When bismuth impurity at the CSL Σ9 (221)[1-10] symmetric tilt boundary in fcc aluminum (replacing aluminum 3.0 Å from the grain-boundary plane, one solute atom for every 0.96 nm²) is calculated with r2SCAN (remark: this method missed its lab check), the energy of the segregated solute minus that of the solute on a substitutional site in bulk Al is -0.39 eV.